We ran HSE06@PBE on ordered CdSe<sub>0.5</sub>Te<sub>0.5</sub> (space group R3m, no. 160) and found that its calculated smallest valence-to-conduction band gap at the same k-point is 0.910 eV.